First-principles data

HSE06 run on ZrO2 [Pca21], interstitial W (remark: this charge state isn't settled) finished: nearest-neighbour W–O distance, charge state 0 = 2.08 angstrom
detailed balance with unit sticking on optB88-vdW//rev-vdW-DF2 run on NO* on γ-TiAl(110) with Al termination (remark: the same calculation in rev-vdW-DF2 missed its lab check on binding energies) finished: log₁₀ of the desorption rate coefficient in s⁻¹ at 200 °C = -24.3, log₁₀ of the desorption rate coefficient in s⁻¹ at 300 °C = -17.1, log₁₀ of the desorption rate coefficient in s⁻¹ at 400 °C = -12.0
r²SCAN run on Mg-doped polar orthorhombic ZrO₂ (Pca2₁) with Mg on 3.12% of cation sites and charge-compensating vacancies on 1.56% of O sites, (111)-oriented film at 0% biaxial strain, single Zr₃₁MgO₆₃ special quasirandom structure (remark: not checked against measurements) finished: ε_r^S (static, mean) = 25.8, static dielectric constant normal to the film at fixed strain = 26.1, average high-frequency dielectric constant ε_∞ = 4.95, clamped static relative permittivity along a (long axis) = 21.6, ε_b at fixed strain (static) = 27.5, static dielectric tensor component ε_33 at fixed strain, with 3 along the polar axis c = 28.3
ωB97M-V//ωB97X-D3(BJ) run on gas-phase ion-pair formation e⁻ + GePhCl3 → GeCl3⁻ + Ph⁺ + e⁻ (remark: not checked against measurements) finished: thermochemical threshold at 0 K = 7.94 eV
ωB97X-D3(BJ) run on gaseous ZrCl3(NHtBu)⁺, doublet, cation of: (tert-butylamido)trichlorozirconium finished: net atomic charge of zirconium in the Hirshfeld scheme = 0.73 e, minimum Hirshfeld charge on a single Cl atom = -0.09 e, most positive Hirshfeld charge on a single Cl atom = -0.08 e, Hirshfeld charge on the tert-butylamido ligand = 0.54 e, Hirshfeld spin population on the Zr atom = 0.04, minimum stockholder (Hirshfeld) spin population at an individual Cl atom = 0.00
one-shot HSE06 on r2SCAN+rVV10 orbitals and geometries run on free-standing (001) slab of tetragonal (P42/nmc) Hf₀.₅Zr₀.₅O₂ with 6 cation layers, indices based on a 3.6 × 3.6 × 5.2 Å unit cell, layered Hf/Zr ordering, 1 adsorbed H₂O per face, 26 Å² surface cell (remark: the same calculation in r2SCAN+rVV10 missed its lab check; the film left that phase as it relaxed, and what it became depends on the search) finished: [E(slab + n H₂O) − E(bare slab) − n E(H₂O)]/n = -1.804 eV
optB88-vdW//rev-vdW-DF2 run on OSiO on Al/Ni-terminated NiAl(110) (remark: the same calculation in rev-vdW-DF2 missed its lab check) finished: formation energy taking H₂O(g), SiH₄(g) and H₂(g) as reference states = -2.61 eV
r2SCAN ΔSCF run on InGaZnO₄ quenched into the amorphous state at 270 K ps⁻¹, In atom (with a share of the trapped electrons; neighbours O at 2.02, 2.09 and 2.29 Å; nearest metal Zn at 2.68 Å; 1.43 Å from the defect) at an O vacancy (charge 0; the missing O was bonded to 1 In and 3 Zn; nearest metals In at 1.4 Å, Zn at 1.7 Å, Zn at 2.1 Å, Zn at 2.4 Å and Ga at 3.7 Å) (remark: not checked against measurements; a learned potential made the glass) finished: XPS chemical shift ΔE_b of the In 3d level relative to its mean in the defect-free film = 0.35 eV